First-principles data

formula	space group	system	method	remark	result
e + Cu(N2) → N2+ + Cu- + e (ion-pair production, gas phase)	-	-	r2SCAN-D4//ωB97X-D3(BJ)	not checked against measurements	0 K thermochemical threshold energy 14.34 eV
monoclinic HfO2	P21/c	In(Hf)–V(O), on the O site with 3 Hf neighbours at a mean 2.08 Å, net spin 0 μB at charge +1 and 1 μB at charge 0	HSE06 hybrid DFT	one charge is never the lowest (negative U); the host also self-traps holes; such values missed their lab check	emission FWHM at 0 K for hole capture in charge state 0 0.51 eV
the gas-phase dissociative electron attachment e⁻ + IrO2Br2 → IrOBr2 + O⁻	-	-	ωB97M-V//ωB97X-D3(BJ)	not checked against measurements; unsure, as CCSD(T) disagrees	0 K thermochemical threshold energy 1.54 eV
V2B3	Cmcm	-	DFT (PBEsol)	not checked against measurements	(ħω_p,a)² 20.5 eV²; ħ²ω_p² (Drude, E ∥ b) 16.3 eV²; (ħω_p,c)² 26.7 eV²
Mg3Ni2Ga	Fd-3m	r2SCAN structure	HSE06 hybrid DFT	-	ρ₀λ product (constant mean free path approximation) 14.5 ×10⁻¹⁶ Ω m²
acetylacetone (enol) adsorbed on TiN(111), with a full layer of O in the places of the next N	-	coverage 1.08 per nm², intact	rev-vdW-DF2	not checked against measurements; an idealized termination; at best metastable, as a reacted form is lower in r2SCAN+rVV10; a bond of the surface opens	adsorption energy (negative if bound) -0.91 eV
otherwise clean Si0.5Ge0.5(001)-2×1, strained to the lattice of Si (−2.0%)	-	reaction BH* → B* + H* (decomposition of an adsorbed fragment; the group's H moves to a surface Si atom that is two bonds from its site) bridging the two atoms of one dimer (Si and Si), 2.36 nm² cell	transition-state theory on RPBE//r2SCAN+rVV10	r2SCAN+rVV10 missed its lab check on barriers; one random arrangement of the alloy	log10 of the rate constant in s⁻¹ at 400 °C 1.3; log10 of the rate constant in s⁻¹ at 600 °C 4.0; log10 of the rate constant in s⁻¹ at 800 °C 5.7; log10 of the rate constant in s⁻¹ at 1000 °C 6.8
low-density a-InGaZnO4 (ρ = 4.75 g/cm³)	-	O atom (neighbours Zn at 1.94 Å (which has 4 O), In at 2.03 Å (5 O), In at 2.08 Å (3 O); 3.32 Å from the defect) at interstitial H (charge -1; as H on metal; nearest metals In at 1.7 Å, Zn at 2.8 Å, Ga at 3.6 Å and Ga at 3.8 Å)	LAK on r2SCAN geometries	such values missed their lab check; a learned potential made the glass; usually not the lowest form at this charge	C_Q(¹⁷O) 4.52 MHz; quadrupolar asymmetry parameter ηQ 0.34
a-Si3N4 with an areal density of 4.3 per nm² for NH2 and 4.3 per nm² for NH	-	reaction [C6H5S]* + HfCl4 → Cl* + [C6H5S]HfCl3 at a full inhibitor layer of benzenethiol (bound by PhSH + NH2* → C6H5S* + NH3; 3.4 per nm²), less one molecule per cell,, 1.16 nm² cell, gas at 10 Pa	transition-state theory on optB88-vdW//r2SCAN+rVV10	not checked against measurements; an unconfirmed saddle; its edge-sharing tetrahedra may be unusually reactive; one patch of a glass that a learned potential made; the slab has a lower form; with estimated vibrations	log k (base 10, k in s⁻¹) for the surface reaction from the adsorbed state at 250 °C -4.5
a Si dangling bond (backed by two N and one O) with added H near the interface of Si4O5N2 on Si(001)	-	1.9 Å into the amorphous Si4O5N2 from interface 1	HISS	one site in one model; shallow levels aren't counted; a lower structure may be missing	stable charge q for EV ≤ EF ≤ EC of Si 0.00 e
gas-phase reaction Zr(NMe2)3(OMe) → Zr(NMe2)2(OMe) + NMe2	-	-	ωB97M(2)//PBE0-D3(BJ)	not checked against measurements	BDE at 298 K 367.7 kJ mol⁻¹
Hf2Si	I4/mcm	-	DFT (PBEsol)	not checked against measurements	electron-phonon coupling constant λ 0.239; transport electron-phonon coupling constant λtr along a 0.233; c-axis transport electron–phonon coupling constant 0.276; logarithmic mean phonon energy, ω_log 16.2 meV